| Crystal | Space group | System | experimental value | Theory | Remark | Result |
|---|---|---|---|---|---|---|
| SrGeP2O8 | C2/m | - | - | hybrid DFT (HSE06) | - | theoretical bandgap 6.46 eV |
| CaLaPdZn | Amm2 | - | - | WC | - | D(E) averaged from about 0.2 eV below to about 0.2 eV above EF 0.758 states/eV per atom; Fermi velocity averaged over the Fermi surface 3.262 10⁵ m/s |
| N1 Sc4 Se3 | No. 65 | - | - | r²SCAN+D3(BJ) | - | heat of formation -1.88 eV/atom |
| Bi4Te3 | R-3m | - | - | MACE-MPA-0+D3(BJ) (machine-learned potential) | - | frequency of the lowest Γ-point optical mode (negative values denote imaginary frequencies) 16.04 1/cm |
| HfMnAu4 | P4/mmm | at 8 GPa | - | MACE-MPA-0 (machine-learned potential) | without LO-TO splitting | top zone-centre optical mode 202 1/cm |
| Nb1 Pt4 | No. 87 | - | - | DFT-LDA | doubtful: it includes the strain energy of another functional's geometry | heat of formation -0.52 eV/atom |
| Li1 O1 Se1 Y1 | No. 160 | - | - | DFT (PBEsol) | doubtful | reciprocal of the direction-averaged inverse hole effective mass 0.511 m₀ |
| ordered Hf₀.₅Ti₀.₅C | No. 59 | - | - | SG4 | - | heat of formation -0.91 eV/atom |
| Pb7S3Se4 | R3m | - | - | DFT (r2SCAN) | - | heat of formation -0.68 eV/atom |
| Mn1 Pd5 | No. 65 | - | - | PET-OMat-S (machine-learned potential) | - | G_VRH 50.63 GPa; Hill Young's modulus EH 136.3 GPa; νH 0.346; longitudinal acoustic velocity (polycrystalline average) 4.475 km/s; transverse wave speed cT in a polycrystalline solid 2.173 km/s; Debye temperature derived from elastic moduli 293.8 K |
| Ag1 Cu5 | No. 10 | - | - | DFT (r2SCAN) | - | cell volume per atom 12.4 Å³ per atom |
| Ag2 Cl6 Na1 Sc1 | No. 146 | +1.5% biaxial strain in the (0001) plane | - | DFT (PBEsol) | without LO-TO splitting | top zone-centre optical mode 279 1/cm |
| Cr1 Nb2 | No. 140 | - | - | DFT (PBEsol) | - | K0 189 GPa |
| C3 Hf4 N1 | No. 221 | - | - | DFT (r2SCAN) | - | cell volume per atom 12.3 Å³ per atom |
| Be1 Pb1 Sn2 Te4 | No. 10 | - | - | DFT (PBEsol) | - | cell volume per atom 28.6 Å³ per atom |
| Br1 Ca1 O6 Tl1 | No. 149 | - | - | DFT-LDA | doubtful | reciprocal of the direction-averaged inverse hole effective mass 3.486 m₀ |
| Mg2AgInSe4 | I-42m | - | - | EV93 | - | reciprocal of the direction-averaged inverse hole effective mass 0.512 m₀ |
| Cs2KMoCl6 | Fm-3m | - | - | DFT (PBEsol) | - | magnetic moment per atom 0.30 μB/atom |
| N1 O2 Sr1 Ta1 | No. 99 | - | N1 O2 Sr1 Ta1 (I4/mcm): optical gap = 2.1 eV (powder, diffuse reflectance onset) | AM05 | - | theoretical bandgap 1.18 eV |
| Al1 Cu2 Ni2 | No. 139 | +1% biaxial strain in the (001) plane | - | PET-OMat-S (machine-learned potential) | - | frequency of the lowest Γ-point optical mode (negative values denote imaginary frequencies) 155.6 1/cm |
| Ag1 Al4 La2 Pt5 | No. 65 | - | - | DFT (r2SCAN) | - | ρ 11.00 g cm⁻³; avg. NN distance rNN 2.678 Å; a-axis lattice constant 5.605 Å; unit cell dimension b 9.890 Å; lattice constant c 7.998 Å; mean nearest-neighbour (NN) distance of silver for a coordination number of 8 2.744 Å |
| Li1 Na1 Se1 | No. 216 | - | - | PET-OMAD-S+D3(BJ) (machine-learned potential) | - | longitudinal acoustic velocity (polycrystalline average) 4.298 km/s; transverse wave speed cT in a polycrystalline solid 2.160 km/s; Debye temperature derived from elastic moduli 261.9 K |
| Hf1 Mo3 Nb2 | No. 65 | - | - | DFT (r2SCAN) | - | EPC constant λ 0.702; electron mean free path at 300 K 5.741 nm |
| NBT | No. 44 | - | - | DFT (PBEsol) | - | reciprocal of the direction-averaged inverse hole effective mass 1.366 m₀ |